r2SCAN+U predicts that cubic Mg3NiO4 (Pm-3m, no. 221) (T/K = 300) has a phonon frequency below which 50% of the heat is carried for a grain size of 100 nm of 199 cm^-1 and a phonon frequency below which 90% of the heat is carried for a grain size of 100 nm of 408 cm^-1.